- H3O⁺-assisted B–O bond scission by aqueous HF in the BF2–OSi(OH)3 cluster model of borosilicate glass, 3 more waters included explicitly, 1 mol dm⁻³ etchant with its components already associated, proceeds associatively: ωB97M-V/SMD//B3LYP-D4 (remark: this method missed its lab check; rough, as its top isn't a saddle) Δ‡G at 25 °C (greatest increase from the reactants or any preceding local minimum) 63.4 kJ mol⁻¹, per-bond log10 TST rate (rate in s⁻¹) for 1 M preassociated etchant at T = 25 °C 1.7
- the aqueous cleavage of the Si-O bond of SiF3-OSiH3 (a cluster model of SiO2) by OH⁻ with N(CH3)4⁺, 3 further explicit waters, etchant at 1 mol/L, its parts already together, associative path: ωB97M-V/C-PCM//B3LYP-D4 (remark: this method missed its lab check) Δ‡G at 25 °C (greatest increase from the reactants or any preceding local minimum) 71.3 kJ mol⁻¹, per-bond log10 TST rate (rate in s⁻¹) for 1 M preassociated etchant at T = 25 °C 0.3
- H3PO4-induced splitting of Ti(OH)3-OTi(OH)3 (TiO2 model cluster) at its Ti–O bond under aqueous conditions, +3 explicit H₂O, c(etchant) = 1 mol/L, metal first coordinates the entering group, alternative to the most favorable path found: LC-ωPBE-D3(BJ)/SMD//B3LYP-D4 (remark: this method missed its lab check; the metal has fewer neighbors than in many solids, so may react far more easily than its film; the metal may hold too few waters; ωB97M-V's barriers on metals are below measured ones; forms with a further bridge, which can be much lower, were left out) Δ‡G at 25 °C (greatest increase from the reactants or any preceding local minimum) 44.7 kJ mol⁻¹
- the aqueous oxidation of the Si-Si bond of SiH2(OH)-SiH2SiH3 (a cluster model of silicon) by peracetic acid, 3 further explicit waters, etchant at 1 mol/L, multistep oxidation: LC-ωPBE-D3(BJ)/SMD//B3LYP-D4 (remark: this method missed its lab check) Δ‡G at 25 °C (greatest increase from the reactants or any preceding local minimum) 103.4 kJ mol⁻¹, log10 k (Eyring, per bond, k in s⁻¹, 25 °C, 1 M etchant) -5.3
- Si-N bond breaking by OH⁻(aq) in SiCN modeled as a Si(OH)3-N(CH3)2 cluster, 3 additional explicit water molecules, 1 M etchant, direct pathway without an adduct, not the lowest path found: ωB97M-V/C-PCM//B3LYP-D4 (remark: this method missed its lab check; ωB97M-V's Si-N barriers are far below those from measured etch rates) Δ‡G at 25 °C (greatest increase from the reactants or any preceding local minimum) 56.6 kJ mol⁻¹
- H3O⁺-assisted hydrolysis of Si(OSiH3)(OH)2–OSiH3 (a cluster mimicking SiO2) at the Si–O bond in water, 3 additional H2O treated explicitly, etchant at 1 mol dm⁻³, associative route as a second alternative to the lowest found: DLPNO-CCSD(T)/CBS//B3LYP-D4 plus ωB97M-V/SMD solvation (remark: this method missed its lab check; probably too high, as the hydronium must stay beside the bond) Δ‡G at 25 °C (greatest increase from the reactants or any preceding local minimum) 104.1 kJ mol⁻¹
- aqueous-phase Si–N bond breaking by H3PO4 in silicon nitride modeled by the Si(NHSiH3)(NH2)2-NH2 cluster, 3 additional explicit water molecules, 1 M etchant, associative mechanism: ωB97M-V/SMD//B3LYP-D4 (remark: this method missed its lab check; ωB97M-V's Si-N barriers are far below those from measured etch rates) Δ‡G at 25 °C (greatest increase from the reactants or any preceding local minimum) 37.9 kJ mol⁻¹, log10 k (Eyring, per bond, k in s⁻¹, 25 °C, 1 M etchant) 6.2
- aqueous oxidation of the Si-Si bond of SiH-Si at a corner of a ten-atom cage cut from silicon and capped with H, as on a (111) face (a cluster model of silicon) by peracetic acid, 3 additional explicit water molecules, 1 M etchant, single-step oxidation: PBE0-D3(BJ)/SMD//B3LYP-D4 (remark: this method missed its lab check) Δ‡G at 25 °C (greatest increase from the reactants or any preceding local minimum) 106.0 kJ mol⁻¹, log10 k (Eyring, per bond, k in s⁻¹, 25 °C, 1 M etchant) -5.8
- the aqueous cleavage of the Si-C bond of Si(OH)3-CH2SiH3 (a cluster model of SiC or SiCO) by HF2⁻, 3 further explicit waters, etchant at 1 mol/L, an alternative to the lowest path found, dissociative path: ωB97M-V/SMD//B3LYP-D4 (remark: this method missed its lab check) Δ‡G at 25 °C (greatest increase from the reactants or any preceding local minimum) 173.5 kJ mol⁻¹
- the aqueous cleavage of the Si-O bond of Si(OH)3-OCH3 (a cluster model of deposited SiO2) by HF with H3O⁺, 3 further explicit waters, etchant at 1 mol/L, its parts already together, associative path: ωB97M-V/SMD//B3LYP-D4 (remark: this method missed its lab check) Δ‡G at 25 °C (greatest increase from the reactants or any preceding local minimum) 55.9 kJ mol⁻¹, per-bond log10 TST rate (rate in s⁻¹) for 1 M preassociated etchant at T = 25 °C 3.0
- Ge–Si oxidation reaction between HO2⁻ and the Ge(SiH3)(OH)2–SiH3 molecular cluster model of SiGe in aqueous solution, 3 further explicit waters, etchant at 1 mol/L, a second alternative to the lowest path found, multistep oxidation: LC-ωPBE-D3(BJ)/SMD//B3LYP-D4 (remark: this method missed its lab check; rough, as a constrained structure stands in for a saddle; ωB97M-V's barriers for Ge and SiGe are far above those from measured etch rates) Δ‡G at 25 °C (greatest increase from the reactants or any preceding local minimum) 60.2 kJ mol⁻¹
- the aqueous cleavage of the Sb-O bond of Sb(OH)2-OSb(OH)2 (a cluster model of the native oxide of a III-V compound of Sb) by H3PO4, 3 further explicit waters, etchant at 1 mol/L, associative path: ωB97M-V/SMD//B3LYP-D4 (remark: this method missed its lab check) Δ‡G at 25 °C (greatest increase from the reactants or any preceding local minimum) 24.6 kJ mol⁻¹, log10 k (Eyring, per bond, k in s⁻¹, 25 °C, 1 M etchant) 8.5, dilute-limit log k at 25 °C (k = second-order Eyring rate constant per bond in M⁻¹ s⁻¹) 8.5
- aqueous cleavage of the Si-Ge bond of Si(OSiH3)3-GeH3 (a cluster model of SiGe under its native oxide) by F⁻, 3 additional explicit water molecules, 1 M etchant, associative mechanism: r2SCAN-D4/SMD//B3LYP-D4 (remark: this method missed its lab check; rough, as its top isn't a saddle; ωB97M-V's barriers for Ge and SiGe are far above those from measured etch rates) Δ‡G at 25 °C (greatest increase from the reactants or any preceding local minimum) 42.6 kJ mol⁻¹, log10 k (Eyring, per bond, k in s⁻¹, 25 °C, 1 M etchant) 5.3
- the aqueous cleavage of the Ge-Si bond of GeH2-Si on an edge of a ten-atom cage cut from silicon and capped with H, as on a (100) face, with Si elsewhere (a cluster model of SiGe) by HF, 3 further explicit waters, etchant at 1 mol/L, direct path with no adduct: ωB97M-V/SMD//B3LYP-D4 (remark: this method missed its lab check; ωB97M-V's barriers for Ge and SiGe are far above those from measured etch rates) Δ‡G at 25 °C (greatest increase from the reactants or any preceding local minimum) 175.9 kJ mol⁻¹, log10 k (Eyring, per bond, k in s⁻¹, 25 °C, 1 M etchant) -18.0, dilute-limit log k at 25 °C (k = second-order Eyring rate constant per bond in M⁻¹ s⁻¹) -18.0
- aqueous cleavage of the Si-O bond of SiF3-OPO(OH)2 (a cluster model of phosphosilicate glass) by water (helped by H3PO4), 3 additional explicit water molecules, 1 M etchant, associative mechanism: ωB97M-V/SMD//B3LYP-D4 (remark: this method missed its lab check) Δ‡G at 25 °C (greatest increase from the reactants or any preceding local minimum) 24.4 kJ mol⁻¹, log10 k (Eyring, per bond, k in s⁻¹, 25 °C, 1 M etchant) 8.5
- aqueous reaction of the HF2⁻ ion with B(OH)2-OSi(OH)3 (a model cluster for borosilicate glass) that breaks the B–O bond, 3 added explicit waters, c(etchant) = 1 mol/L, associative path instead of the lowest path located: ωB97M-V/SMD//B3LYP-D4 (remark: this method missed its lab check) Δ‡G at 25 °C (greatest increase from the reactants or any preceding local minimum) 37.8 kJ mol⁻¹
- aqueous cleavage of the Si-O bond of Si(OH)2-O in the ring Si(OH)2O(Si(OH)2O)3 (a cluster model of SiO2) by water, in pure water, 3 extra waters treated explicitly, associative pathway other than the most favorable one found: ωB97M-V/SMD//B3LYP-D4 (remark: this method missed its lab check) Δ‡G at 25 °C (greatest increase from the reactants or any preceding local minimum) 82.3 kJ mol⁻¹
- aqueous cleavage of the Si-N bond of Si(NH2)2(OH)-NHSiH3 (a cluster model of silicon nitride) by water (helped by NH4⁺), 3 additional explicit water molecules, 1 M etchant, associative mechanism: ωB97M-V/C-PCM//B3LYP-D4 (remark: this method missed its lab check; ωB97M-V's Si-N barriers are far below those from measured etch rates) Δ‡G at 25 °C (greatest increase from the reactants or any preceding local minimum) 49.1 kJ mol⁻¹, log10 k (Eyring, per bond, k in s⁻¹, 25 °C, 1 M etchant) 4.2
- aqueous oxidation of the Ge-Ge bond of GeH(SiH3)2-GeH3 (a cluster model of SiGe) by HO2⁻, 3 additional explicit water molecules, 1 M etchant, stepwise oxidation: ωB97M-V/SMD//B3LYP-D4 (remark: this method missed its lab check; ωB97M-V's barriers for Ge and SiGe are far above those from measured etch rates) Δ‡G at 25 °C (greatest increase from the reactants or any preceding local minimum) 115.7 kJ mol⁻¹, log10 k (Eyring, per bond, k in s⁻¹, 25 °C, 1 M etchant) -7.5, dilute-limit log k at 25 °C (k = second-order Eyring rate constant per bond in M⁻¹ s⁻¹) -7.5
- Si-Ge bond breaking by OH⁻(aq) in SiGe modeled as a SiHF2-GeH3 cluster, 3 additional explicit water molecules, 1 M etchant, associative mechanism: DLPNO-CCSD(T)/CBS//B3LYP-D4 plus ωB97M-V/SMD solvation (remark: this method missed its lab check; rough, as its top isn't a saddle; ωB97M-V's barriers for Ge and SiGe are far above those from measured etch rates) Δ‡G at 25 °C (greatest increase from the reactants or any preceding local minimum) 45.6 kJ mol⁻¹, log10 k (Eyring, per bond, k in s⁻¹, 25 °C, 1 M etchant) 4.8
- Si-H bond oxidation by aqueous HO2⁻ (SiGe cluster model Si(GeH3)(SiH3)(OH)-H), 3 additional explicit water molecules, 1 M etchant, stepwise oxidation: ωB97M-V/C-PCM//B3LYP-D4 (remark: this method missed its lab check) Δ‡G at 25 °C (greatest increase from the reactants or any preceding local minimum) 60.3 kJ mol⁻¹, log10 k (Eyring, per bond, k in s⁻¹, 25 °C, 1 M etchant) 2.2
- Si(NH2)2F-NHSiH3 + H3O⁺ acid hydrolysis reaction in water (Si–N cleavage, silicon nitride cluster model), 3 additional explicit water molecules, 1 M etchant, associative mechanism: ωB97M-V/C-PCM//B3LYP-D4 (remark: this method missed its lab check; probably overstates the barrier, as another protonated group would leave first; ωB97M-V's Si-N barriers are far below those from measured etch rates) Δ‡G at 25 °C (greatest increase from the reactants or any preceding local minimum) 41.3 kJ mol⁻¹, log10 k (Eyring, per bond, k in s⁻¹, 25 °C, 1 M etchant) 5.6
- Si–O bond-breaking reaction of water with SiF3-OSi(OH)3 (a cluster mimicking SiO2) promoted by H2PO4⁻(aq), 3 additional explicit water molecules, 1 M etchant, associative mechanism: LC-ωPBE-D3(BJ)/SMD//B3LYP-D4 (remark: this method missed its lab check; a lower path may exist) Δ‡G at 25 °C (greatest increase from the reactants or any preceding local minimum) 48.7 kJ mol⁻¹, log10 k (Eyring, per bond, k in s⁻¹, 25 °C, 1 M etchant) 4.3
- aqueous-phase scission of the germanium–oxygen bond in GeH2(SiH3)-OH (a molecular model for SiGe) by the F⁻ ion, 3 additional explicit water molecules, 1 M etchant, associative mechanism: DLPNO-CCSD(T)/CBS//B3LYP-D4 plus ωB97M-V/SMD solvation (remark: this method missed its lab check; rough, as its top isn't a saddle) Δ‡G at 25 °C (greatest increase from the reactants or any preceding local minimum) 90.5 kJ mol⁻¹, log10 k (Eyring, per bond, k in s⁻¹, 25 °C, 1 M etchant) -3.1
- H3PO4-mediated Si–O bond hydrolysis in Si(OSiH3)2Cl–OSiH3 (SiO2 cluster model) in water, 3 additional explicit water molecules, 1 M etchant, associative mechanism: LC-ωPBE-D3(BJ)/SMD//B3LYP-D4 (remark: this method missed its lab check) Δ‡G at 25 °C (greatest increase from the reactants or any preceding local minimum) 76.4 kJ mol⁻¹, log10 k (Eyring, per bond, k in s⁻¹, 25 °C, 1 M etchant) -0.6
- reaction of Si(OH)3–OSiH3 (model compound for SiO2) with H3PO4 and the H3O⁺ ion that cleaves the Si–O linkage in water, explicit solvation by 3 extra waters, 1 molar etchant in preassociated form, associative channel, distinct from the lowest channel identified: PBE0-D3(BJ)/SMD//B3LYP-D4 (remark: this method missed its lab check) Δ‡G at 25 °C (greatest increase from the reactants or any preceding local minimum) 69.8 kJ mol⁻¹
- aqueous Si-N bond scission in Si(NHSiH3)(NH2)2-NHSiH3 (a cluster representing silicon nitride) by HF in the presence of H3O⁺, explicit solvation by 3 extra waters, 1 molar etchant in preassociated form, associative channel, distinct from the lowest channel identified: LC-ωPBE-D3(BJ)/SMD//B3LYP-D4 (remark: this method missed its lab check; ωB97M-V's Si-N barriers are far below those from measured etch rates) Δ‡G at 25 °C (greatest increase from the reactants or any preceding local minimum) 47.4 kJ mol⁻¹
- the aqueous cleavage of the Si-Cl bond of Si(SiH3)3-Cl (a cluster model of silicon after a halogen's etch) by OH⁻, 3 further explicit waters, etchant at 1 mol/L, direct path with no adduct: ωB97M-V/SMD//B3LYP-D4 (remark: this method missed its lab check; rough, as its top isn't a saddle) Δ‡G at 25 °C (greatest increase from the reactants or any preceding local minimum) 40.4 kJ mol⁻¹, log10 k (Eyring, per bond, k in s⁻¹, 25 °C, 1 M etchant) 5.7
- the aqueous cleavage of the Ge-Si bond of Ge(SiH3)3-SiH3 (a cluster model of SiGe) by water, 3 further explicit waters, in pure water, direct path with no adduct: ωB97M-V/C-PCM//B3LYP-D4 (remark: this method missed its lab check; ωB97M-V's barriers for Ge and SiGe are far above those from measured etch rates) Δ‡G at 25 °C (greatest increase from the reactants or any preceding local minimum) 224.1 kJ mol⁻¹, decadic logarithm of the Eyring–Polanyi rate per bond in s⁻¹ at 25 °C in neat water -26.5
- the aqueous cleavage of the Si-O bond of Si(NH2)3-OSiH3 (a cluster model of silicon oxynitride) by acid hydrolysis with H3O⁺, 3 further explicit waters, etchant at 1 mol/L, an alternative to the lowest path found, associative path: r2SCAN-D4/SMD//B3LYP-D4 (remark: this method missed its lab check) Δ‡G at 25 °C (greatest increase from the reactants or any preceding local minimum) 96.2 kJ mol⁻¹
- H3PO4-facilitated splitting of the Si–N linkage of Si(NHSiH3)2(OH)-NHSiH3 (a molecular model of silicon nitride) by water in aqueous media, 3 additional explicit water molecules, 1 M etchant, associative mechanism: r2SCAN-D4/SMD//B3LYP-D4 (remark: this method missed its lab check; ωB97M-V's Si-N barriers are far below those from measured etch rates) Δ‡G at 25 °C (greatest increase from the reactants or any preceding local minimum) 54.8 kJ mol⁻¹, log10 k (Eyring, per bond, k in s⁻¹, 25 °C, 1 M etchant) 3.2
- Si–Cl hydrolysis of SiCl2(OH)-Cl (aqueous, HF-assisted), 3 additional explicit water molecules, 1 M etchant, associative mechanism: LC-ωPBE-D3(BJ)/SMD//B3LYP-D4 (remark: this method missed its lab check) Gibbs free energy of activation ΔG‡ at 25 °C for the greatest climb from the reactants or any previously reached minimum (whether or not on the path) 51.9 kJ mol⁻¹, log10 k (Eyring, per bond, k in s⁻¹, 25 °C, 1 M etchant) 3.7